DFT results

PBE run on monoclinic HfZr₃O₈ in No. 15 finished: cell volume per atom = 11.5 Å3/atom
PBE run on cubic NaPb₃ in No. 221 (remark: doubtful) finished: mean Fermi velocity ⟨vF⟩ = 5.981 10⁵ m/s
PBEsol run on tetragonal Ba₂TiSnO₆ in No. 123, +2% biaxial strain in the (100) plane, other dimensions held finished: average nearest-neighbour interatomic distance = 2.185 Å, minimum first-shell distance around O = 1.982 Å, longest center-to-vertex distance in the O coordination polyhedron = 2.103 Å
r2SCAN run on monoclinic Cd₄Se₃Te in No. 8, +2.25% shear strain between [010] and [100] finished: average nearest-neighbour interatomic distance = 2.676 Å, minimum first-shell distance around Cd = 2.646 Å, longest center-to-vertex distance in the Cd coordination polyhedron = 2.826 Å
PBEsol run on tetragonal CdSnP₂ in No. 122, on the lattice of ZnSnP2 finished: calculated energy band gap = 0.93 eV; vs expt.: unstrained CdSnP2 (chalcopyrite, I-42d): band gap = 1.17 eV (298 K, direct)
HSEsol run on VTiSi in F-43m finished: magnetization M = 1.51 Bohr magnetons per atom
PBE run on B1 AgCl, +1.6% biaxial strain in the (111) plane (remark: doubtful) finished: harmonic average of the effective mass of holes over crystal directions = 0.726 m_e
PBE run on rhombohedral InGaCuO₄ in No. 160 finished: cell volume per atom = 12.2 Å3/atom